Computed values

Crystal  Symmetry  System  Theory  Remark  Result
SrRuAgP  P4/nmm  -  r²SCAN+rVV10  doubtful: it includes the strain energy of another functional's geometry  E$_{f}$ -0.68 eV/atom
Zr$_{3}$TiN  R$\bar{3}$m  $\mathrm{O_{N}}$, 1 out of 7  DFT-LDA  doubtful: it includes the strain energy of another functional's geometry  energy of substitution -1.93 eV
La2ScAg  P4mm  (110) surface, 15.1 Å film  r2SCAN meta-GGA  -  calculated band gap 0.00 eV
Ti$_{3}$TaIn$_{2}$C$_{2}$  P3m1  $\mathrm{Zr_{Ta}}$, 1 out of 4  r²SCAN+SOC  -  density of electronic states g(E) within roughly 0.4 eV on either side of the Fermi level 0.360 states/eV per atom
Rh8Cu  I4/mmm  (110) surface, 22.6 Å film  r²SCAN+SOC  -  density of electronic states g(E) within roughly 0.2 eV on either side of the Fermi level 1.643 states/eV per atom
Pt$_{4}$InP  P4/mmm  neutral $\mathrm{P_{In}}$, pure-element reservoirs, 24-atom supercell  vdW-DF-C09  doubtful: it includes the strain energy of another functional's geometry  ΔE$_{f}$ 1.04 eV
CaTlSCl  R3m  nanosheet, 2-layer  HSE06 hybrid DFT  -  calculated minimum direct band gap 1.791 eV; directionally averaged hole effective mass (harmonic mean) 5.428 m_e
MgSc$_{2}$Se(11$\bar{2}$0)  R$\bar{3}$m  d$_{slab}$ = 7.2 Å  PET-OMat-S (machine-learned potential)  -  E$_{surf}$ 0.81 J/m^2
HfGe$_{6}$C$_{7}$  Imm2  -  DFT (PBEsol)  -  volume 12.4 Å³/atom
AuGeP$_{2}$(110)  I$\bar{4}$2d  d$_{slab}$ = 7.8 Å  r2SCAN meta-GGA  -  E$_{surf}$ 0.58 J/m^2
BaSrRh₆Zn₄  P6/mmm  -  HSE06 hybrid DFT  -  incompressibility 116 GPa
Ag$_{5}$Cu$_{3}$(100)  I4mm  d$_{slab}$ = 3.9 Å  HSE06 hybrid DFT  -  calculated band gap 0.00 eV